First-principles data

Ti_Ga-H complex near the a-Al2O3/a-InGa3Zn2O8 interface, 2.2 Å into the a-InGa3Zn2O8 from interface 1 / HISS (remark: one site in one model; one charge is only metastable; the glass itself may hold the carrier; the same calculation in HSE06 missed its lab check) / ε(+1/0) − E_VBM, a-InGa3Zn2O8: 4.34 eV
short-circuited SrVO3/KNbO3/SrVO3 (001) capacitor with a tetragonal P4mm film and SrO-terminated electrodes, single-domain NbO2-terminated slab, 17 cation layers thick, cubic perovskite SrVO3 constrained to the slab's in-plane lattice, abrupt contacts / r²SCAN+rVV10 (remark: not checked against measurements; sensitive to the k-mesh; carriers spilled into the film in r2SCAN+rVV10, so barriers and fields reflect a pinned band edge, not the interface) / electric displacement field at the center of the film: 25.8 μC/cm2
corundum (aluminum(III) oxide), vacancy–nitrogen complex (V_O–N_O), charge +1, atom: N with 4 Al at 1.84 to 1.93 Å, part of the defect / PBEsol ΔSCF on r²SCAN geometries (remark: such values missed their lab check) / ΔE_B(N 1s) relative to N_O (q = -1): 1.48 eV
m-hafnium(IV) oxide, vacancy–fluorine complex (V_O–F_O), first O site 3-coordinate by Hf, mean 2.08 Å, second O site 3-coordinate by Hf, mean 2.08 Å, spin-only moments 0 μB (charge +3) and 1 μB (charge +2) / DFT-r2SCAN (remark: the pair isn't bound at some charges; the host also self-traps holes; such barriers missed their lab check, and real ones can be far lower) / classical barrier to hole trapping by the defect in charge state +2, from configuration-coordinate curves: 0.50 eV / Marcus hole-capture barrier, q = +2: 0.44 eV
Pd2Zn in Pnma / r²SCAN+rVV10//rev-vdW-DF2 (remark: not checked against measurements; counts from a falsely ferromagnetic state of an element) / G_f at 200 °C (harmonic phonon calculation): -0.469 eV atom⁻¹ / G_f at 300 °C (harmonic phonon calculation): -0.467 eV atom⁻¹ / G_f at 400 °C (harmonic phonon calculation): -0.465 eV atom⁻¹
diffusion of the Sc self-interstitial along the coincidence interface of Al3Sc(111) with two sheets of graphene, 3 surface cells on 16 of graphene, rotated 30°, with graphene strained by 1.8% and 1.8% / RPBE+D4 (remark: the same calculation in r2SCAN missed its lab check; an idealized interface; the defect's lowest form includes an antisite, and might come apart) / segregation energy relative to the same defect in bulk Al3Sc (negative = favourable): -3.77 eV
OH on H-terminated 4H-SiC(0001), all top-layer Si dangling bonds capped by H, coverage 1.02 per nm², reacted: OH2 (with H from the surface, unbound) / RPBE-D3//r²SCAN+rVV10 (remark: not checked against measurements; other products may be lower) / E_ads for reactive adsorption from the gas phase (negative if exothermic): -1.49 eV
the reaction SiClI2* → SiClI* + I* on Si-terminated tetragonal MoSi2(112) / harmonic transition-state theory on rev-vdW-DF2 (remark: this method missed its lab check on barriers) / log10 k_fwd (s⁻¹) at 200 °C: 11.9 / log10 k_fwd (s⁻¹) at 300 °C: 11.9 / log10 k_fwd (s⁻¹) at 400 °C: 12.0 / log10 of the reverse rate constant in s⁻¹ at 300 °C, per site at unit coverages: 8.4